Simulation summary

1. Sc2ZrO5 (Cmc21), temperature: 300, mass of: Zr, mass: 47.9: Boltzmann equation in the hybrid HSE06, with Zr's mass set to 47.9 wave-like tunneling fraction of κ_L at 300 K from the HSE06 Boltzmann transport equation with one element's atomic mass altered 4.04 %, HSE06-BTE ratio of four-phonon to total scattering for heat-conducting modes at T = 300 K, with the mass of one atomic species altered 6.6 %, MFP above which phonons carry half of the heat at 300 K (HSE06 Boltzmann transport, mass of one element altered) 72.8 nm, κ_L along a at 300 K (HSE06 BTE, one element's mass changed) 13.87 W/(m K), κ_L along b at 300 K (BTE, HSE06, one element's mass modified) 12.40 W/(m K), lattice thermal conductivity along the c axis at 300 K (BTE, HSE06) with the atomic mass of one element altered 15.79 W/(m K)
2. arsenopyrite-type FeAsTe, temperature: 300, mass of: Fe, mass: 101.1: Boltzmann equation in the hybrid HSE06, with Fe's mass set to 101.1 wave-like tunneling fraction of κ_L at 300 K from the HSE06 Boltzmann transport equation with one element's atomic mass altered 0.42 %, HSE06-BTE ratio of four-phonon to total scattering for heat-conducting modes at T = 300 K, with the mass of one atomic species altered 3.4 %, MFP above which phonons carry half of the heat at 300 K (HSE06 Boltzmann transport, mass of one element altered) 72.3 nm, κ_L along a at 300 K (HSE06 BTE, one element's mass changed) 22.58 W/(m K), κ_L along b at 300 K (BTE, HSE06, one element's mass modified) 24.20 W/(m K), lattice thermal conductivity along the c axis at 300 K (BTE, HSE06) with the atomic mass of one element altered 25.05 W/(m K)
3. orthorhombic Cd2GeO4 (cadmium orthogermanate) (Imma, orthorhombic), temperature: 300, grain: 20, mass of: Ge, mass: 118.7: Boltzmann equation in the hybrid HSE06, with Ge's mass set to 118.7 wave-like tunneling fraction of κ_L at 300 K from the HSE06 Boltzmann transport equation with one element's atomic mass altered 7.00 %, HSE06-BTE ratio of four-phonon to total scattering for heat-conducting modes at T = 300 K, with the mass of one atomic species altered 7.0 %, MFP above which phonons carry half of the heat at 300 K (HSE06 Boltzmann transport, mass of one element altered) 51.7 nm, κ_L along a at 300 K (HSE06 BTE, one element's mass changed) 5.33 W/(m K), κ_L along b at 300 K (BTE, HSE06, one element's mass modified) 5.34 W/(m K), lattice thermal conductivity along the c axis at 300 K (BTE, HSE06) with the atomic mass of one element altered 6.36 W/(m K)
4. orthorhombic ordered Mg0.5Zn0.5S (Pna21, orthorhombic), temperature: 300, mass of: Zn, mass: 24.3: Boltzmann equation in the hybrid HSE06, with Zn's mass set to 24.3 wave-like tunneling fraction of κ_L at 300 K from the HSE06 Boltzmann transport equation with one element's atomic mass altered 1.38 %, HSE06-BTE ratio of four-phonon to total scattering for heat-conducting modes at T = 300 K, with the mass of one atomic species altered 13.2 %, MFP above which phonons carry half of the heat at 300 K (HSE06 Boltzmann transport, mass of one element altered) 94.1 nm, κ_L along a at 300 K (HSE06 BTE, one element's mass changed) 27.02 W/(m K), κ_L along b at 300 K (BTE, HSE06, one element's mass modified) 27.19 W/(m K), lattice thermal conductivity along the c axis at 300 K (BTE, HSE06) with the atomic mass of one element altered 26.08 W/(m K)
5. BeTe (F-43m), temperature: 300, mass of: Be, mass: 40.0: Boltzmann equation in the hybrid HSE06, with Be's mass set to 40 wave-like tunneling fraction of κ_L at 300 K from the HSE06 Boltzmann transport equation with one element's atomic mass altered 0.00 %, HSE06-BTE ratio of four-phonon to total scattering for heat-conducting modes at T = 300 K, with the mass of one atomic species altered 10.0 %, MFP above which phonons carry half of the heat at 300 K (HSE06 Boltzmann transport, mass of one element altered) 276.6 nm, κ_L along a at 300 K (HSE06 BTE, one element's mass changed) 56.18 W/(m K), κ_L along b at 300 K (BTE, HSE06, one element's mass modified) 56.18 W/(m K), lattice thermal conductivity along the c axis at 300 K (BTE, HSE06) with the atomic mass of one element altered 56.18 W/(m K)
6. CuPt-ordered Ga0.5Al0.5As (R3m, rhombohedral), temperature: 300, mass of: Al, mass: 37.4: Boltzmann equation in the hybrid HSE06, with Al's mass set to 37.4 wave-like tunneling fraction of κ_L at 300 K from the HSE06 Boltzmann transport equation with one element's atomic mass altered 0.15 %, HSE06-BTE ratio of four-phonon to total scattering for heat-conducting modes at T = 300 K, with the mass of one atomic species altered 9.1 %, MFP above which phonons carry half of the heat at 300 K (HSE06 Boltzmann transport, mass of one element altered) 242.3 nm, κ_L along a at 300 K (HSE06 BTE, one element's mass changed) 45.31 W/(m K), κ_L along b at 300 K (BTE, HSE06, one element's mass modified) 45.31 W/(m K), lattice thermal conductivity along the c axis at 300 K (BTE, HSE06) with the atomic mass of one element altered 38.81 W/(m K)
7. MgBeSe2 (I-42d), temperature: 300, mass of: Mg, mass: 112.4: Boltzmann equation in the hybrid HSE06, with Mg's mass set to 112.4 wave-like tunneling fraction of κ_L at 300 K from the HSE06 Boltzmann transport equation with one element's atomic mass altered 1.00 %, HSE06-BTE ratio of four-phonon to total scattering for heat-conducting modes at T = 300 K, with the mass of one atomic species altered 6.0 %, MFP above which phonons carry half of the heat at 300 K (HSE06 Boltzmann transport, mass of one element altered) 136.2 nm, κ_L along a at 300 K (HSE06 BTE, one element's mass changed) 9.35 W/(m K), κ_L along b at 300 K (BTE, HSE06, one element's mass modified) 9.35 W/(m K), lattice thermal conductivity along the c axis at 300 K (BTE, HSE06) with the atomic mass of one element altered 8.09 W/(m K)
8. α-NaFeO2-type SrHfN2, temperature: 300, mass of: Sr, mass: 7.0: Boltzmann equation in the hybrid HSE06, with Sr's mass set to 7 wave-like tunneling fraction of κ_L at 300 K from the HSE06 Boltzmann transport equation with one element's atomic mass altered 5.47 %, HSE06-BTE ratio of four-phonon to total scattering for heat-conducting modes at T = 300 K, with the mass of one atomic species altered 13.4 %, MFP above which phonons carry half of the heat at 300 K (HSE06 Boltzmann transport, mass of one element altered) 14.1 nm, κ_L along a at 300 K (HSE06 BTE, one element's mass changed) 8.55 W/(m K), κ_L along b at 300 K (BTE, HSE06, one element's mass modified) 8.55 W/(m K), lattice thermal conductivity along the c axis at 300 K (BTE, HSE06) with the atomic mass of one element altered 6.77 W/(m K)
9. CaWO4 (I41/a), temperature: 300, mass of: Ca, mass: 87.6: Boltzmann equation in the hybrid HSE06, with Ca's mass set to 87.6 wave-like tunneling fraction of κ_L at 300 K from the HSE06 Boltzmann transport equation with one element's atomic mass altered 14.05 %, HSE06-BTE ratio of four-phonon to total scattering for heat-conducting modes at T = 300 K, with the mass of one atomic species altered 6.2 %, MFP above which phonons carry half of the heat at 300 K (HSE06 Boltzmann transport, mass of one element altered) 5.4 nm, κ_L along a at 300 K (HSE06 BTE, one element's mass changed) 2.37 W/(m K), κ_L along b at 300 K (BTE, HSE06, one element's mass modified) 2.37 W/(m K), lattice thermal conductivity along the c axis at 300 K (BTE, HSE06) with the atomic mass of one element altered 2.33 W/(m K)
10. tetragonal rubidium lithium selenide RbLiSe (P4/nmm, tetragonal), temperature: 300, mass of: Li, mass: 28.0: Boltzmann equation in the hybrid HSE06, with Li's mass set to 28 wave-like tunneling fraction of κ_L at 300 K from the HSE06 Boltzmann transport equation with one element's atomic mass altered 6.92 %, HSE06-BTE ratio of four-phonon to total scattering for heat-conducting modes at T = 300 K, with the mass of one atomic species altered 11.6 %, MFP above which phonons carry half of the heat at 300 K (HSE06 Boltzmann transport, mass of one element altered) 8.1 nm, κ_L along a at 300 K (HSE06 BTE, one element's mass changed) 1.62 W/(m K), κ_L along b at 300 K (BTE, HSE06, one element's mass modified) 1.62 W/(m K), lattice thermal conductivity along the c axis at 300 K (BTE, HSE06) with the atomic mass of one element altered 0.88 W/(m K)
11. gahnite (zinc aluminate), temperature: 300, grain: 20, mass of: Zn, mass: 27.0: Boltzmann equation in the hybrid HSE06, with Zn's mass set to 27 wave-like tunneling fraction of κ_L at 300 K from the HSE06 Boltzmann transport equation with one element's atomic mass altered 2.84 %, HSE06-BTE ratio of four-phonon to total scattering for heat-conducting modes at T = 300 K, with the mass of one atomic species altered 2.6 %, MFP above which phonons carry half of the heat at 300 K (HSE06 Boltzmann transport, mass of one element altered) 109.1 nm, κ_L along a at 300 K (HSE06 BTE, one element's mass changed) 35.82 W/(m K), κ_L along b at 300 K (BTE, HSE06, one element's mass modified) 35.82 W/(m K), lattice thermal conductivity along the c axis at 300 K (BTE, HSE06) with the atomic mass of one element altered 35.82 W/(m K)
12. orthorhombic Cd3SeS2 (Imm2, orthorhombic), temperature: 300, grain: 20, mass of: Cd, mass: 200.6: Boltzmann equation in the hybrid HSE06, with Cd's mass set to 200.6 wave-like tunneling fraction of κ_L at 300 K from the HSE06 Boltzmann transport equation with one element's atomic mass altered 0.77 %, HSE06-BTE ratio of four-phonon to total scattering for heat-conducting modes at T = 300 K, with the mass of one atomic species altered 30.9 %, MFP above which phonons carry half of the heat at 300 K (HSE06 Boltzmann transport, mass of one element altered) 244.7 nm, κ_L along a at 300 K (HSE06 BTE, one element's mass changed) 9.90 W/(m K), κ_L along b at 300 K (BTE, HSE06, one element's mass modified) 9.28 W/(m K), lattice thermal conductivity along the c axis at 300 K (BTE, HSE06) with the atomic mass of one element altered 9.64 W/(m K)
13. trigonal GaSiO3 (P-31m, trigonal), temperature: 300, mass of: Ga, mass: 27.0: Boltzmann equation in the hybrid HSE06, with Ga's mass set to 27 wave-like tunneling fraction of κ_L at 300 K from the HSE06 Boltzmann transport equation with one element's atomic mass altered 0.97 %, HSE06-BTE ratio of four-phonon to total scattering for heat-conducting modes at T = 300 K, with the mass of one atomic species altered 2.0 %, MFP above which phonons carry half of the heat at 300 K (HSE06 Boltzmann transport, mass of one element altered) 214.4 nm, κ_L along a at 300 K (HSE06 BTE, one element's mass changed) 81.57 W/(m K), κ_L along b at 300 K (BTE, HSE06, one element's mass modified) 81.57 W/(m K), lattice thermal conductivity along the c axis at 300 K (BTE, HSE06) with the atomic mass of one element altered 35.56 W/(m K)
14. trigonal AlGeO3 (P-31m, trigonal), temperature: 300, mass of: Ge, mass: 209.0: Boltzmann equation in the hybrid HSE06, with Ge's mass set to 209 wave-like tunneling fraction of κ_L at 300 K from the HSE06 Boltzmann transport equation with one element's atomic mass altered 1.00 %, HSE06-BTE ratio of four-phonon to total scattering for heat-conducting modes at T = 300 K, with the mass of one atomic species altered 2.0 %, MFP above which phonons carry half of the heat at 300 K (HSE06 Boltzmann transport, mass of one element altered) 257.6 nm, κ_L along a at 300 K (HSE06 BTE, one element's mass changed) 38.13 W/(m K), κ_L along b at 300 K (BTE, HSE06, one element's mass modified) 38.13 W/(m K), lattice thermal conductivity along the c axis at 300 K (BTE, HSE06) with the atomic mass of one element altered 26.08 W/(m K)
15. stannite CuZn2InS4 (I-42m), temperature: 300, mass of: S, mass: 79.0: Boltzmann equation in the hybrid HSE06, with S's mass set to 79 wave-like tunneling fraction of κ_L at 300 K from the HSE06 Boltzmann transport equation with one element's atomic mass altered 1.82 %, HSE06-BTE ratio of four-phonon to total scattering for heat-conducting modes at T = 300 K, with the mass of one atomic species altered 12.6 %, MFP above which phonons carry half of the heat at 300 K (HSE06 Boltzmann transport, mass of one element altered) 116.8 nm, κ_L along a at 300 K (HSE06 BTE, one element's mass changed) 9.09 W/(m K), κ_L along b at 300 K (BTE, HSE06, one element's mass modified) 9.09 W/(m K), lattice thermal conductivity along the c axis at 300 K (BTE, HSE06) with the atomic mass of one element altered 9.01 W/(m K)
16. rhombohedral strontium zirconium oxide Sr2Zr7O16 (R-3, rhombohedral), temperature: 300, grain: 20, mass of: Sr, mass: 40.1: Boltzmann equation in the hybrid HSE06, with Sr's mass set to 40.1 wave-like tunneling fraction of κ_L at 300 K from the HSE06 Boltzmann transport equation with one element's atomic mass altered 12.89 %, HSE06-BTE ratio of four-phonon to total scattering for heat-conducting modes at T = 300 K, with the mass of one atomic species altered 3.8 %, MFP above which phonons carry half of the heat at 300 K (HSE06 Boltzmann transport, mass of one element altered) 34.4 nm, κ_L along a at 300 K (HSE06 BTE, one element's mass changed) 5.66 W/(m K), κ_L along b at 300 K (BTE, HSE06, one element's mass modified) 5.66 W/(m K), lattice thermal conductivity along the c axis at 300 K (BTE, HSE06) with the atomic mass of one element altered 6.32 W/(m K)
17. orthorhombic Li2SiS3 (Cmc21, orthorhombic), temperature: 300, mass of: Li, mass: 63.5: Boltzmann equation in the hybrid HSE06, with Li's mass set to 63.5 wave-like tunneling fraction of κ_L at 300 K from the HSE06 Boltzmann transport equation with one element's atomic mass altered 5.32 %, HSE06-BTE ratio of four-phonon to total scattering for heat-conducting modes at T = 300 K, with the mass of one atomic species altered 15.7 %, MFP above which phonons carry half of the heat at 300 K (HSE06 Boltzmann transport, mass of one element altered) 78.1 nm, κ_L along a at 300 K (HSE06 BTE, one element's mass changed) 2.29 W/(m K), κ_L along b at 300 K (BTE, HSE06, one element's mass modified) 2.65 W/(m K), lattice thermal conductivity along the c axis at 300 K (BTE, HSE06) with the atomic mass of one element altered 3.33 W/(m K)
18. orthorhombic yttrium tungsten boride YWB4 (Pbam, orthorhombic), temperature: 300, mass of: B, mass: 32.0: Boltzmann equation in the hybrid HSE06, with B's mass set to 32 wave-like tunneling fraction of κ_L at 300 K from the HSE06 Boltzmann transport equation with one element's atomic mass altered 0.89 %, HSE06-BTE ratio of four-phonon to total scattering for heat-conducting modes at T = 300 K, with the mass of one atomic species altered 1.0 %, MFP above which phonons carry half of the heat at 300 K (HSE06 Boltzmann transport, mass of one element altered) 123.2 nm, κ_L along a at 300 K (HSE06 BTE, one element's mass changed) 23.42 W/(m K), κ_L along b at 300 K (BTE, HSE06, one element's mass modified) 20.34 W/(m K), lattice thermal conductivity along the c axis at 300 K (BTE, HSE06) with the atomic mass of one element altered 28.08 W/(m K)
19. monoclinic Na2MgGeO4 (Pc, monoclinic), temperature: 300, mass of: Ge, mass: 164.6: Boltzmann equation in the hybrid HSE06, with Ge's mass set to 164.6 wave-like tunneling fraction of κ_L at 300 K from the HSE06 Boltzmann transport equation with one element's atomic mass altered 5.00 %, HSE06-BTE ratio of four-phonon to total scattering for heat-conducting modes at T = 300 K, with the mass of one atomic species altered 6.0 %, MFP above which phonons carry half of the heat at 300 K (HSE06 Boltzmann transport, mass of one element altered) 65.8 nm, κ_L along a at 300 K (HSE06 BTE, one element's mass changed) 7.15 W/(m K), κ_L along b at 300 K (BTE, HSE06, one element's mass modified) 6.09 W/(m K), lattice thermal conductivity along the c axis at 300 K (BTE, HSE06) with the atomic mass of one element altered 7.66 W/(m K)